* a 5-layer stack of BN in Ab Bc Ca Ac Ca stacking, sites lettered from the bottom, anions in capitals: LDA (remark: not checked against measurements) valence band edge referenced to the upper vacuum level -5.839 eV, conduction band minimum relative to the top vacuum level -2.031 eV